First-principles data

Q: What does WC give for Cu1 Er1 Sn1 in F4̄3m, no. 216 (constrained to the ErAuSn lattice)?
A: The net magnetic moment μ is 0.87 Bohr magnetons per atom.

Q: What does GGA-PBE give for Al7 Mg3 Mn3 in P6₃/mmc, no. 194?
A: The net magnetic moment μ is 0.00 Bohr magnetons per atom.

Task: estimate the GGA-PBEsol result for Cu1 O3 Sn1 in C2/m, no. 12.
Answer: net magnetic moment μ 0.20 Bohr magnetons per atom

Task: estimate the r2SCAN+rVV10 result for MnFe2PtGe2 in P3m1.
Answer: net magnetic moment μ 1.33 Bohr magnetons per atom

Task: estimate the GGA-PBE result for Ag1 C2 Co1 in Amm2, no. 38.
Answer: net magnetic moment μ 0.34 Bohr magnetons per atom

Q: What does LAK give for Mn2FeNi3 in Pmmm?
A: The net magnetic moment μ is 2.09 Bohr magnetons per atom.

Q: What does GGA-PBEsol give for Nb2 O8 Ti1 V1 in C2/m, no. 12 (shear strain of +1.5% between the [010] and [001] directions)?
A: The net magnetic moment μ is 0.20 Bohr magnetons per atom.

Task: estimate the GGA-PBEsol result for Co2 Ge1 Ni1 in Fm3̄m, no. 225.
Answer: net magnetic moment μ 0.59 Bohr magnetons per atom